We ran PBEsol on RbGaTe2 (I-42d) and found that its magnetic moment is 0.00 μB/atom.

When Bi2Sc3SbO12 (P-1) is calculated with r²SCAN+rVV10, the magnetic moment is 0.00 μB/atom.

We ran r2SCAN on Nb1 Ni5 (F-43m) (remark: the magnetic order is undecided) and found that its magnetic moment is 0.12 μB/atom.

When Mg32Pt17 (P-4m2) is calculated with r2SCAN, the magnetic moment is 0.00 μB/atom.

When Ag1 Ba11 Lu23 O48 Sr1 (P1) is calculated with r2SCAN, the magnetic moment is 0.00 μB/atom.

When Pt1 S1 Si1 (P213) is calculated with r²SCAN+rVV10, the magnetic moment is 0.00 μB/atom.

We ran r2SCAN on MgZnBe2Te4 (P2/m) and found that its magnetic moment is 0.00 μB/atom.

We ran r2SCAN on Hf1 Rh2 Sn1 (P63/mmc) and found that its magnetic moment is 0.00 μB/atom.